Simulation summary

With PBE+U, we obtain for molybdenum ferrite (Fe2MoO4) [Imma, No. 74] an a-axis length of 6.068 angstrom, a unit-cell parameter b of 6.270 angstrom and a c-axis lattice parameter of 8.775 angstrom.